short-circuited capacitor of tetragonal P4mm PbZr₀.₅Ti₀.₅O₃(001) with TiN(001) electrodes, 17 cation planes thick, ending in (Zr,Ti)O2, ordered alloy, rock-salt TiN strained to fit the film, abrupt single-domain model, at the interface that the polarization points away from by r2SCAN+rVV10 (remark: not checked against measurements; the electrode is strained by up to 5.5%) → density of atomic contacts across the interface between film-side Zr and electrode-side Ti 12.6 per nm², shortest distance from a film zirconium atom to an electrode titanium atom 3.12 Å, average length of interfacial contacts between Zr atoms of the film and Ti atoms of the electrode 3.12 Å